First-principles data

Calculations on interstitial beryllium (Be_{i}) in Ti2CN (I41/amd, tetragonal) (alloy with ordered site occupancies) with DFT (r2SCAN) yield a Bader charge of Be of 1.61 e, a magnetic moment of Be of 0 μB, a relaxation volume of 8.8 Å³, a shortest Be-N distance of 1.70 Å, a shortest Be-C distance of 1.83 Å and a shortest Be-Ti distance of 2.10 Å.

With PBEsol ΔSCF on r2SCAN+rVV10 geometries, we obtain for a Cl atom (bonded to In, and to Hf of the surface; one of 2 alike) of intact adsorbed InCl3 on hydroxylated (-111) surface of monoclinic HfO2 with 2.3 terminal and 2.3 bridging OH groups per nm² (coverage 0.76 × 10¹⁴ cm⁻²) (remark: its lab check passed, but had no case like this) a core-level Cl 2p3/2 binding energy (from the vacuum level of the adsorbate-free surface, calibrated to one measured line) of 203.75 eV.

Calculations on the band of the bend of OH bonded to La and Si (the 3rd highest in wavenumber of 3 such; one mode per cell) at the reacting site after the step La-O-H* + HfCl4 → La-O-HfCl3* + HCl (earlier: LaCp3 binds at O-H and loses Cp as CpH, then H2O replaces the grafted group's Cp with OH, releasing CpH (twice)) on α-cristobalite SiO2(101) surface with 4.9 single silanol groups per nm² (1.6 nm² per periodic cell) with r2SCAN+rVV10 (remark: not checked against measurements; the product may have lower forms) yield an infrared intensity (per cell, field normal to the surface) of 0.9 km/mol.

With HSE06 on r2SCAN+rVV10 geometries, we obtain for Ca,W co-doped antipolar orthorhombic Pbca ZrO2 with 6.25% Ca and 6.25% W on the cation sites (zero stress, one Zr28Ca2W2O64 special quasirandom structure (SQS)) (remark: not checked against measurements) an energy relative to the polar Pca21 phase of -5.3 meV per formula unit.